Computed values

At the RPBE//rev-vdW-DF2 level, the splitting of surface-bound CoCl2 into surface-bound CoCl and Cl on the Co/Si-terminated (100) face of CoSi already carrying 13.7 adsorbed silicon atoms per square nanometer (1.17 nm² cell) (remark: the surface itself rearranges; the layer rearranges into a higher form than its reference, and a lower one may exist; the saddle has no imaginary mode on a rigid slab; the top lies below the separated reactants or products) shows a reverse Ea relative to isolated adsorbed products of 1.11 eV.
At the rev-vdW-DF2 level, N2H4* → 2 NH2* on F-precovered Mo(321) (10.8 F/nm²) (1.11 nm² cell) (remark: this method missed its lab check on clean surfaces' barriers) shows a reverse Ea relative to isolated adsorbed products of 2.72 eV and a ΔΔE_TS (covered − clean, each vs. gas phase) of 1.10 eV.
At the rev-vdW-DF2 level, Cl loss from adsorbed SiHCl3 to give SiHCl2* and Cl* on the Ni/Si termination of NiSi(111) after preadsorption of 8.6 CO/nm² (1.16 nm² cell) (remark: this method missed its lab check on clean surfaces' barriers; the surface itself rearranges; the layer rearranges into a higher form than its reference, and a lower one may exist; the barrier may be too high, as the path starts above the reactants' lowest state; further bonds break past the saddle) shows a reverse Ea relative to isolated adsorbed products of 2.50 eV.
At the RPBE//rev-vdW-DF2 level, the reaction Si3H8* + Br* → SiH3SiH2SiH2* + HBr* on Si-terminated tetragonal WSi2(112) precovered with 6.4 Br per nm² (1.24 nm² cell) (remark: the surface itself rearranges; the layer rearranges into a lower form than its reference; the layer has a lower arrangement that the search missed; the barrier may be too high, as the path starts above the reactants' lowest state; the layer rearranges into a higher form than its reference, and a lower one may exist) shows a reverse Ea relative to isolated adsorbed products of 1.39 eV.
At the r2SCAN+rVV10//rev-vdW-DF2 level, SiHCl3* → SiHCl2* + Cl* on I-precovered, Si-terminated Mo3Si(110) (5.9 I/nm²) (1.35 nm² cell) (remark: the same calculation in rev-vdW-DF2 missed its lab check on clean surfaces' barriers; an adsorbed state may be short-lived; the layer rearranges into a higher form than its reference, and a lower one may exist; only an estimate, as no saddle converged) shows a reverse Ea relative to isolated adsorbed products of 0.35 eV.
According to RPBE//rev-vdW-DF2, the reaction H2* → 2 H* on Ru(10-15) precovered with 2.4 Me-amd per nm² (1.69 nm² cell, Me-amd: N,N'-dimethylacetamidinate) has a reverse Ea relative to isolated adsorbed products of 1.41 eV.
According to rev-vdW-DF2, the reaction Si3H8* → SiH3SiH2SiH2* + H* on Ru/Si-terminated CsCl-type RuSi(110) precovered with 7.2 Cl per nm² (0.97 nm² cell) (remark: this method missed its lab check on clean surfaces' barriers; the surface itself rearranges; the layer rearranges into a higher form than its reference, and a lower one may exist; the barrier may be too high, as the path starts above the reactants' lowest state; the saddle has no imaginary mode on a rigid slab; the saddle is mainly another motion than the bond's breaking) has a reverse Ea relative to isolated adsorbed products of 0.14 eV.
At the r2SCAN+rVV10//rev-vdW-DF2 level, the elementary step HCHO* → HCO* + H* on Cl-covered Ir(111) with 7.8 preadsorbed Cl atoms per nm² (1.03 nm² cell) (remark: the same calculation in rev-vdW-DF2 missed its lab check on clean surfaces' barriers; the layer rearranges into a higher form than its reference, and a lower one may exist; the search may have missed a lower arrangement of the layer) shows a reverse Ea relative to isolated adsorbed products of 0.59 eV.
According to RPBE//rev-vdW-DF2, SiCl4* → SiCl3* + Cl* on the Ni-terminated (100) surface of δ-Ni2Si (b < a < c setting) with 2.9 PF3/nm² preadsorbed (1.05 nm² cell) (remark: the layer rearranges into a higher form than its reference, and a lower one may exist; the saddle is mainly another motion than the bond's breaking) has a reverse Ea relative to isolated adsorbed products of 1.43 eV.
At the optB88-vdW//rev-vdW-DF2 level, Rh(CO)2* dissociation to Rh(CO)* and CO* on Al–Rh-terminated RhAl(110) with an adlayer of 11.9 Al atoms nm⁻² (1.01 nm² cell) (remark: the same calculation in rev-vdW-DF2 missed its lab check on clean surfaces' barriers; the surface itself rearranges; the barrier may be too high, as the path starts above the reactants' lowest state) shows a reverse Ea relative to isolated adsorbed products of 1.06 eV.
At the RPBE//rev-vdW-DF2 level, the reaction AlH(CH3)2* → AlH(CH3)* + CH3* on Al-terminated θ-CuAl2(001) precovered with 2.2 hfac per nm² (1.83 nm² cell, hfac: hexafluoroacetylacetonate) (remark: the layer rearranges into a lower form than its reference; the surface itself rearranges; counts from the reactant's rearranged layer; the search may have missed a lower arrangement of the layer) shows a reverse Ea relative to isolated adsorbed products of 0.88 eV.
At the RPBE//rev-vdW-DF2 level, the SiH2Cl–Cl bond-breaking step SiH2Cl2* → SiH2Cl* + Cl* on Si-terminated CoSi2(111) with 1.3 iPr-amd nm⁻² preadsorbed (1.49 nm² cell, iPr-amd: N,N'-diisopropylacetamidinate) shows a reverse Ea relative to isolated adsorbed products of 1.75 eV and a transition-state energy relative to the gas-phase reactant of 2.19 eV.